DFT results

* tetragonal AlSrSi$_3$ (I4mm), wavelength: 300, thickness: 10: GGA-PBEsol b* color value (+ yellow, − blue) -2, chroma in the L*a*b* color space 3, solar absorptance of a flat surface 35 %, luminous transmittance in daylight (10 nm film) 18 %, spectral bandwidth of optical hyperbolicity 0.84 eV, reflectance contrast between polarisations at 300 nm 14 points
* hexagonal Zr$_4$P$_3$Te (P$\bar{6}$m2), wavelength: 633, thickness: 10: GGA-PBEsol b* color value (+ yellow, − blue) 3, chroma in the L*a*b* color space 3, solar absorptance of a flat surface 46 %, luminous transmittance in daylight (10 nm film) 25 %, spectral bandwidth of optical hyperbolicity 0.00 eV, reflectance contrast between polarisations at 633 nm 9 points
* tetragonal Ni$_4$CaBaP$_4$ (P4/mmm), wavelength: 800, thickness: 10: GGA-PBEsol b* color value (+ yellow, − blue) 9, chroma in the L*a*b* color space 14, solar absorptance of a flat surface 44 %, luminous transmittance in daylight (10 nm film) 39 %, spectral bandwidth of optical hyperbolicity 0.00 eV, reflectance contrast between polarisations at 800 nm 24 points
* hexagonal MoZr$_6$Te$_2$ (P$\bar{6}$2m), wavelength: 633, thickness: 10: GGA-PBEsol b* color value (+ yellow, − blue) 2, chroma in the L*a*b* color space 2, solar absorptance of a flat surface 40 %, luminous transmittance in daylight (10 nm film) 20 %, spectral bandwidth of optical hyperbolicity 0.00 eV, reflectance contrast between polarisations at 633 nm 1 points
* rhombohedral Ag$_4$TeS$_7$ (R3), wavelength: 633, thickness: 200: GGA-PBEsol b* color value (+ yellow, − blue) -6, chroma in the L*a*b* color space 6, solar absorptance of a flat surface 57 %, luminous transmittance in daylight (200 nm film) 1 %, spectral bandwidth of optical hyperbolicity 0.00 eV, reflectance contrast between polarisations at 633 nm 5 points
* rhombohedral Nb$_4$C$_2$SCl$_2$ (R3m), wavelength: 1240, thickness: 10: r²SCAN+rVV10 b* color value (+ yellow, − blue) 27, chroma in the L*a*b* color space 29, solar absorptance of a flat surface 43 %, T$_{vis}$ (10 nm film) 35 %, spectral bandwidth of optical hyperbolicity 0.50 eV
* rhombohedral SnAu$_2$Li$_2$ (R$\bar{3}$m), wavelength: 633, thickness: 10: GGA-PBEsol b* color value (+ yellow, − blue) 11, chroma in the L*a*b* color space 11, solar absorptance of a flat surface 29 %, luminous transmittance in daylight (10 nm film) 38 %, spectral bandwidth of optical hyperbolicity 0.00 eV, reflectance contrast between polarisations at 633 nm 18 points
* trigonal Pb$_2$Al$_6$Mg$_3$C$_5$ (P$\bar{3}$m1), wavelength: 633, thickness: 10: r²SCAN+rVV10 b* color value (+ yellow, − blue) -6, chroma in the L*a*b* color space 13, solar absorptance of a flat surface 47 %, T$_{vis}$ (10 nm film) 39 %, spectral bandwidth of optical hyperbolicity 0.67 eV
* hexagonal In$_9$Ni$_2$K (P6/mmm), wavelength: 633, thickness: 10: GGA-PBEsol b* color value (+ yellow, − blue) 1, chroma in the L*a*b* color space 1, solar absorptance of a flat surface 30 %, luminous transmittance in daylight (10 nm film) 18 %, spectral bandwidth of optical hyperbolicity 0.00 eV, reflectance contrast between polarisations at 633 nm 14 points
* Mg5Hg3Sb (P63/mcm), wavelength: 300, thickness: 10: GGA-PBEsol b* color value (+ yellow, − blue) 0.00, chroma in the L*a*b* color space 1, solar absorptance of a flat surface 17 %, luminous transmittance in daylight (10 nm film) 18 %, spectral bandwidth of optical hyperbolicity 0.00 eV, reflectance contrast between polarisations at 300 nm 7 points
* BaMgZnSn2 (P4/nmm), wavelength: 633, thickness: 10: r²SCAN+rVV10 b* color value (+ yellow, − blue) -4, chroma in the L*a*b* color space 5, solar absorptance of a flat surface 47 %, luminous transmittance in daylight (10 nm film) 21 %, spectral bandwidth of optical hyperbolicity 0.69 eV, reflectance contrast between polarisations at 633 nm 13 points
* cubic SrGe$_3$ (Pm$\bar{3}$m), wavelength: 532, thickness: 10: GGA-PBEsol b* color value (+ yellow, − blue) 2, chroma in the L*a*b* color space 3, solar absorptance of a flat surface 19 %, luminous transmittance in daylight (10 nm film) 14 %, spectral bandwidth of optical hyperbolicity 0.00 eV, reflectance contrast between polarisations at 532 nm 0 points